Computed values

At the HSE level, WMnNiAl (space group F-43m) shows a heat of formation of 0.32 eV atom⁻¹.
At the LDA level, KNaTiWN4 (space group I-4) (remark: doubtful: it includes the strain energy of another functional's geometry) shows a heat of formation of -1.01 eV atom⁻¹.
At the RPA@r²SCAN level, NbIr2 (space group I4/mmm) shows a heat of formation of -0.19 eV atom⁻¹.
According to optB86b-vdW, VTi3C2Si2 (space group Pmm2) (remark: doubtful: it includes the strain energy of another functional's geometry) has a heat of formation of -0.33 eV atom⁻¹.
According to r²SCAN+rVV10, SnSc4Te7 (space group P-3m1) has a heat of formation of -1.19 eV atom⁻¹.
At the RPA@r²SCAN level, K2PdH6 (space group Fm-3m) shows a heat of formation of -0.22 eV atom⁻¹.
At the rVV10 level, SnAsS3 (space group R-3) shows a heat of formation of -0.26 eV atom⁻¹.
According to r²SCAN, barium aluminum tantalate (Ba2AlTaO6) (space group P4/mmm) has a heat of formation of -3.29 eV atom⁻¹.
At the GGA-PBEsol level, Ga4AlN5 (space group I-4) shows a heat of formation of -0.76 eV atom⁻¹.
According to GGA-PBEsol, Ga3AlP3Sb (space group R3m) has a heat of formation of -0.31 eV atom⁻¹.
At the r²SCAN+rVV10 level, Ga5P3As2 (space group C2) (remark: doubtful: it includes the strain energy of another functional's geometry) shows a heat of formation of -0.48 eV atom⁻¹.
At the BEEF-vdW level, CaCuGeH (space group P4/nmm) shows a heat of formation of -0.36 eV atom⁻¹.
At the GGA-PBEsol level, Ba2FeAgO6 (space group Fm-3m) (remark: not the ground state) shows a heat of formation of -1.62 eV atom⁻¹.
According to optPBE-vdW, TiMo2Si2C5 (space group R3m) has a heat of formation of 0.03 eV atom⁻¹.
At the r²SCAN level, AgCdAsS4 (space group I-4) shows a heat of formation of -0.32 eV atom⁻¹.
According to SevenNet-l3i5 (machine-learned potential), In4GaAs5 (space group Imm2) has a heat of formation of -0.25 eV atom⁻¹.
At the PET-OMat-S (machine-learned potential) level, CaPdRuSiGe (space group C2221) shows a heat of formation of -0.69 eV atom⁻¹.
At the r²SCAN level, La3TeS2 (space group P-3m1) shows a heat of formation of -2.23 eV atom⁻¹.
At the LDA level, GeZr2O6 (space group Cm) (remark: doubtful: it includes the strain energy of another functional's geometry) shows a heat of formation of -3.06 eV atom⁻¹.
According to vdW-DF2, Ag2Cu2InSn (space group I4mm) has a heat of formation of 0.09 eV atom⁻¹.
According to HSE, IrAu3 (space group Pm-3m) (remark: doubtful: it includes the strain energy of another functional's geometry) has a heat of formation of 0.43 eV atom⁻¹.
According to HSE, MgHg4Se2Te3 (space group I-4m2) has a heat of formation of -0.43 eV atom⁻¹.
According to SevenNet-l3i5 (machine-learned potential), Ba4Mg3ZnGe4 (space group I-42m) has a heat of formation of -0.53 eV atom⁻¹.
At the r²SCAN+SOC level, Ag2MgHgF6 (space group R-3) shows a heat of formation of -2.06 eV atom⁻¹.